First-principles data

transition-state theory on r²SCAN+rVV10 predicts that the reaction Ru(PhEt)(Et-chd) → Ru(PhEt)* + Et-chd* (Ru(PhEt)(Et-chd) = (1-ethyl-1,4-cyclohexadiene)(ethylbenzene)ruthenium) at a full inhibitor layer of bis(dimethylamino)dimethylsilane (bound by SiMe2(NMe2)2 → SiC4H12N* + C2H6N*; 1.1 per nm²) on TiN (100), bare (supercell area 1.78 nm², p_gas = 10 Pa) (remark: not checked against measurements; a by-product's leaving isn't counted; a spectator ligand has slipped on or left its metal; a structure isn't fully relaxed; from a constrained structure, not a true saddle; its electronic state is in doubt; with estimated vibrations) has a log10 of the site-normalized net reaction rate in s⁻¹ at 150 °C, with competing channels neglected of -24.5, a log10 of the site-normalized net reaction rate in s⁻¹ at 250 °C, with competing channels neglected of -20.1 and a log10 of the site-normalized net reaction rate in s⁻¹ at 350 °C, with competing channels neglected of -17.0.

LC-ωPBE-D3(BJ)/SMD//B3LYP-D4 gives the aqueous oxidation of the Si-Si bond of SiH2(OH)-Si(SiH3)2GeH3 (a cluster model of SiGe) by peracetic acid (3 further explicit waters, etchant at 1 mol/L, multistep oxidation) (remark: this method missed its lab check; the change with temperature is unreliable) a log10 of the per-bond transition state theory rate in s⁻¹ at 80 °C in 1 M etchant of -3.2.

HSE06 on r²SCAN geometries gives an O atom (bonded to 1 In, 1 Ga and 2 Zn; 3.12 Å from the defect) at interstitial H (charge +1; as a hydroxyl; nearest metals Zn at 2.4 Å, In at 2.5 Å, In at 2.8 Å, In at 3.0 Å and In at 3.1 Å) in a-InGaZnO (In:Ga:Zn = 5:1:3) (remark: such values missed their lab check; a learned potential made the glass) a NQCC C_Q for ¹⁷O of -1.81 MHz.

transition-state theory on r²SCAN+rVV10 predicts that the reaction Mg-O + H2O → Mg-OH + H-O of one molecule with one Mg-O bond in amorphous-phase CaMgSi2O6 (at one 1.91 Å bond picked as typical, with the attacked Mg bonded to 4 O, and the leaving O to 1 Si, 1 Mg and 1 Ca at angles of 98° and 142° to the bond) (remark: not checked against measurements; a learned potential made the glass; other bonds change too; the search is unsure in glasses with a metal; includes the molecule's move from another atom, where it may react more easily; the attacked bond doesn't fully break; no tunnelling or back reaction) has a log₁₀ k (k in s⁻¹, from the reactant complex, 400 °C) of 5.1 and a log₁₀ k (k in s⁻¹, from the reactant complex, 900 °C) of 8.8.

PBEsol gives yttrium-doped tetragonal HfO2 (P42/nmc), 6.25% of cation sites, with O vacancies on 1.56% (compensating) plus 3.12% (uncompensated) of O sites (relaxed lattice parameters and positions (zero stress), one Hf30Y2O61 SQS, no configurational averaging) (remark: not checked against measurements; the cell is held, and may deform if free) an ε∞ (mean) of 5.51.

harmonic transition-state theory on RPBE//rev-vdW-DF2 gives the reaction HCl* → Cl* + H* on Si-terminated TiSi(210) (axes b < c < a) (remark: the saddle is mainly another motion than the bond's breaking) a log10(kf/s⁻¹) at 200 °C of 12.9, a log10(kf/s⁻¹) at 300 °C of 12.9, a log10(kf/s⁻¹) at 400 °C of 12.9, a log10 of the backward rate constant in site⁻¹ s⁻¹ at 300 °C and unit coverages of 3.7 and a log10 of the reactive sticking coefficient at 300 °C of -1.3.

HSE06 predicts that a defect pair of a vacant phosphorus site and a vacant indium site in InP (charge +1, spin 1/2, about Cs symmetry, nucleus: In with 4 P at 2.52 to 2.62 Å, 6.36 Å from the atom with the most spin, mean of 2 alike) has a spin density integrated over the atom's Voronoi cell of 0.007 electrons, a s-orbital spin population in the atom's PAW sphere of 0.002 electrons, a p-orbital spin population in the atom's PAW sphere of 0.006 electrons and a d-orbital spin population in the atom's PAW sphere of 0.001 electrons.

rev-vdW-DF2 predicts that CH3CH2CH2CH2_ads → CH3CH2CH2CH_ads + H_ads on silicon-terminated NbSi2(10-12) (remark: the barrier may be too low, as DFT didn't follow the whole path) has a transition-state C–H bond length for the bond being broken of 1.80 Å, a rigid-slab imaginary frequency at the first-order saddle point, given as a positive number of 575 1/cm, a transition-state net Bader charge of the adsorbate of -1.17 e and a ΔE_ZPE‡ for the forward reaction of -0.15 eV.

r2SCAN predicts that a freestanding (110) thin film (t = 1.21 nm) of NiAl [Pm-3m, No. 221] (6 atomic planes, ordered array of 8.6 Cl adatoms per nm² on the upper surface) has a geometry-optimised interlayer separation (layers 1 and 2 from the top) of 1.971 Å, a geometry-optimised interlayer separation (layers 2 and 3 from the top) of 2.044 Å and a geometry-optimised interlayer separation (layers 3 and 4 from the top) of 2.032 Å.

r²SCAN+rVV10 predicts that a t-ZrO2 (112) slab in vacuum (P42/nmc, 10 cation layers) (indexed with a = 3.6 Å, b = 3.6 Å, c = 5.2 Å, no adsorbates) (remark: not checked against measurements; the k-mesh can miss a band edge) has an ionization energy averaged over both surfaces of 6.33 eV, a mean of the top- and bottom-surface EAs of 2.37 eV and a calculated band gap (counting any surface states) of 3.96 eV.

ωB97M-V//ωB97X-D3(BJ) gives the reactant complex of the gas-phase ligand exchange HfF4 + AlH(CH3)2 → HfHF3 + Al(CH3)2F (singlet) (remark: not checked against measurements) a relative enthalpy ΔH at 298 K (isolated reactants taken as zero) of -90.6 kJ/mol.

r²SCAN + Boltzmann transport with a constant mean free path gives Sn4As3 [R-3m, No. 166] (r2SCAN-optimized geometry) (remark: this method missed its lab check; without dispersion, so weakly bound layers or chains may lie too far apart; the mean Hall coefficient's sign depends on the scattering that is assumed) an ordinary Hall coefficient for B ∥ a and ωcτ ≪ 1 at 295 K (RH < 0 for electrons) of 2.90 ×10⁻¹⁰ m³/C, a low-field ordinary RH (295 K, H ∥ c) of 2.93 ×10⁻¹⁰ m³/C and a direction-averaged ordinary low-field Hall coefficient RH at 295 K (negative for electrons) of 2.91 ×10⁻¹⁰ m³/C.

r2SCAN predicts that copper interstitial at the Lomer edge dislocation in Si [Fd-3m, No. 227] (Burgers vector 1/2⟨110⟩, line along ⟨110⟩, glide plane (001), core structure: 5/7 ring, one defect per 15.4 Å of line) (remark: not checked against measurements; the crystal between the cell's cores is strongly sheared) has an ε(+1/0) − E_VBM,bulk at the core of 0.40 eV, an ε(0/-1) − E_VBM,bulk at the core of 0.49 eV and a Fermi level above the bulk VBM at which the defect in the bulk changes between charge states +1 and 0 of 0.66 eV.

r2SCAN gives an O atom (bonded to 2 Ga and 1 Zn; 3.93 Å from the defect) at an O vacancy holding one H (charge +1; as H on metal; the missing O was bonded to 1 Ga and 3 Zn; nearest metals Ga at 1.7 Å, Zn at 2.1 Å, Zn at 2.4 Å, Zn at 2.8 Å and Zn at 3.3 Å) in amorphous In-Ga-Zn oxide (In:Ga:Zn = 1:3:6) (remark: such values missed their lab check; a learned potential made the glass) a NQCC C_Q for ¹⁷O of 5.00 MHz and a quadrupolar asymmetry parameter ηQ of 0.43.

r2SCAN gives the Si-terminated fluorite NiSi2(111) / 7 atomic planes of Ta-terminated rock-salt TaN(111) / Si-terminated fluorite NiSi2(111) junction (layers given from bottom to top, coincidence supercell of 3:4:3 surface cells, strain ≤ 3%, close-packed directions rotated by 30° then 30° from one crystal to the next, both leads in the same orientation) (remark: this method missed its lab check; an idealized interface) an adhesive work between TaN and the NiSi2 above it of 3.42 J/m².

ωB97X-D3(BJ) predicts that the abstraction Ta(CH3)3Cl2(g) + SiH3(g) → Ta(CH3)3Cl(g) + SiH3Cl(g) has a transition-state entropy at 298 K and 1 bar (relative to the separated reactants, doublet path) of -150.0 J/(mol K) and a zero-point contribution to the transition-state enthalpy (relative to the separated reactants, doublet path) of 10.5 kJ/mol.

PBE0-D3(BJ)//ωB97M-V gives the gas-phase reaction Al(acac)3 + H2O → Al(OH)(acac)2 + Hacac (acac: acetylacetonato) (remark: not checked against measurements; the barrier from the reactants' complex may be much higher) a Δ‡H (one step, 298 K, from separated reactants) of 81.1 kJ/mol.

LDA on PBEsol geometries gives random substitution of silicon by boron in CoSi2 [Fm-3m, No. 225] (concentration 9% on the silicon sublattice, 5.8 per 100 sites overall) (remark: many defects may have changed form on relaxing) a N(EF) of 0.32 states/(eV atom).

transition-state theory on optB88-vdW//r²SCAN+rVV10 gives (cyclopentadienyl)tris(dimethylamido)hafnium adsorbed on a full inhibitor layer of hexafluoroacetylacetone (enol) (bound by Hhfac → C5HO2F6* + ½ H2; 2.5 per nm²), less one molecule per cell, on bare Ru(0001) (1.57 nm² cell, gas at 10 Pa) (remark: not checked against measurements; with estimated vibrations) a lg θeq for molecular adsorption at 250 °C, with no reactions considered of 0.0.

ωB97M-V/SMD//B3LYP-D4 with no outer waters predicts that the [TaOF3(OH)2]²⁻ dianion in the aqueous phase (octahedral, S = 0) has a lowest Wiberg index of any tantalum–fluorine bond of 0.41, a highest tantalum–fluorine Wiberg bond order of 0.55, a Ta–oxo Wiberg bond index of 1.55 and a tantalum–hydroxo Wiberg bond order (WBO) of 0.72.

rev-vdW-DF2//r²SCAN+rVV10 gives In(EtCp) adsorbed on α-cristobalite SiO2(101) with 4.9 single silanols per nm² (molecular adsorption, coverage 0.61 nm⁻²) (remark: the same calculation in r2SCAN+rVV10 missed its lab check) an adsorption energy, defined as E(adsorbate/surface) − E(surface) − E(free adsorbate) of -0.68 eV.

LDA on r²SCAN geometries predicts that glide on (111) with slip vector 1/6[11-2] in Cu [Fm-3m, No. 225] (slip on the plane next to an existing intrinsic fault, twin nucleation) (remark: not checked against measurements) has an unstable stacking energy measured from the perfect lattice, with relaxation only perpendicular to the slip plane of 229 mJ/m² and a generalized stacking fault energy (GSFE) at the end of the slip path, referenced to the perfect crystal, relaxed only normal to the fault plane of 50.6 mJ/m².

optB88-vdW gives BuSH adsorbed on bare C54-TiSi2(001) (coverage 0.64 per nm², intact) (remark: not checked against measurements; the thin slab distorts; the surface is metastable, as it has a lower form) an adsorption energy, defined as E(adsorbate/surface) − E(surface) − E(free adsorbate) of -1.48 eV.

LAK + Boltzmann transport with a constant mean free path predicts that SrNi2P2 [I4/mmm, No. 139] (r2SCAN-optimized geometry) (remark: not checked against measurements) has a three-axis average of the transverse orbital MR at a field-mean free path product of 100 T nm of 0.95 %, a three-axis average of the transverse orbital MR at a field-mean free path product of 1000 T nm of 32 %, an orbital magnetoresistance with field parallel to current (average of three axes, B times mean free path = 100 T nm) of 0.22 % and an orbital magnetoresistance with field parallel to current (average of three axes, B times mean free path = 1000 T nm) of 8.0 %.

r²SCAN + T-matrix and Boltzmann transport predicts that molybdenum substituting for hafnium in baddeleyite-type HfO2 (charge state +2, free-carrier scattering neglected, defect concentration 1 × 10²⁰ cm⁻³) (remark: this method missed its lab check on dopants that give free carriers; the defect's scattering is probably a little low; the host's anharmonic force constants fit less well than usual) has a mean phonon scattering rate at 1.5 THz due solely to defect-induced IFC changes of 1.4 ns⁻¹, a mean phonon scattering rate at 2 THz due solely to defect-induced IFC changes of 6.0 ns⁻¹, a mean phonon scattering rate at 3 THz due solely to defect-induced IFC changes of 34 ns⁻¹, a mean phonon scattering rate at 4 THz due solely to defect-induced IFC changes of 45 ns⁻¹, a mean phonon scattering rate at 6 THz due solely to defect-induced IFC changes of 65 ns⁻¹ and a mean phonon scattering rate at 8 THz due solely to defect-induced IFC changes of 83 ns⁻¹.

HSE06 on r²SCAN+rVV10 geometries predicts that a free-standing (110) film of 8 cation layers cut from polar orthorhombic (Pca21) Hf0.5Zr0.5O2 (polar axis c, Hf and Zr in alternate planes, with 3 × (O replaced by NH) on each face per 37 Å² cell) (remark: this method missed its lab check; sensitive to the arrangement of H; the k-mesh can miss a band edge) has an IP (bulk VBM, average of both sides) of 6.87 eV.

r²SCAN-D4/SMD//B3LYP-D4 predicts that Si-N bond scission by aqueous HCl in Si(OH)3-NHSiH3 (a model cluster for Si3N4) (associative mechanism, 3 additional explicit waters, preformed etchant complex at 1 mol/L) (remark: this method missed its lab check; ωB97M-V's Si-N barriers are far below those from measured etch rates) has an effective activation Gibbs energy at 25 °C (maximum rise above the lowest preceding minimum, reactants included) of 52.3 kJ/mol and a log10 of the pseudo-first-order Eyring rate constant per bond in s⁻¹ at 25 °C and 1 mol/L preassociated etchant of 3.6.

HSE06-D3//r²SCAN+rVV10 predicts that pyrrole adsorbed on β-Si3N4(0001) with 6.0 F and 6.0 NH per nm² (molecular adsorption, coverage 0.67 nm⁻²) (remark: not checked against measurements) has an adsorption energy, defined as E(adsorbate/surface) − E(surface) − E(free adsorbate) of -0.47 eV.

r2SCAN predicts that an O atom (bonded to 1 Ga and 2 Zn; 3.72 Å from the defect) at interstitial H (charge +1; as a hydroxyl; nearest metals Zn at 2.5 Å, Zn at 2.5 Å, Zn at 2.5 Å, Ga at 3.2 Å and Ga at 3.2 Å) in a-InGaZnO (In:Ga:Zn = 1:2:1) (remark: not checked against measurements; a learned potential made the glass; without the cell's charged background, about 0.2 eV higher per unit of positive charge; with the core hole its sign may differ) has an initial-state chemical shift of the O 1s binding energy from its mean in the defect-free film of -0.60 eV and an O 1s binding energy shift in the initial-state approximation, relative to the same atom without the defect of 0.04 eV.

harmonic transition-state theory on optB88-vdW//rev-vdW-DF2 gives AlHF2_ads → AlHF_ads + F_ads on aluminum-terminated Al3Ta(110) (remark: the same calculation in rev-vdW-DF2 missed its lab check on barriers) a log10(kf/s⁻¹) at 200 °C of 5.5, a log10(kf/s⁻¹) at 300 °C of 7.0, a log10(kf/s⁻¹) at 400 °C of 8.0, a log10 of the backward rate constant in site⁻¹ s⁻¹ at 300 °C and unit coverages of 13.1 and a log10 of the reactive sticking coefficient at 300 °C of 0.0.

PBE0-D3(BJ) gives the gas-phase reaction CoF2 + SiH4 → CoHF + SiH3F (remark: not checked against measurements; oxidative addition wasn't searched) a Δ‡H (one step, 298 K, from separated reactants) of 16.7 kJ/mol and an activation entropy at 298 K and 1 bar for a single step, relative to separated reactants of -113 J/(mol K).

PBEsol predicts that wurtzite GaN alloyed with Gd at 25% of the cation sites (cell relaxed to zero stress, single Ga36Gd12N48 SQS, all units switched together via the layered hexagonal phase) (remark: not checked against measurements) has a polarization switching barrier of 306.4 meV per formula unit and an end-point energy difference of the switching path (final minus initial) at fixed dopant arrangement of 9.3 meV per formula unit.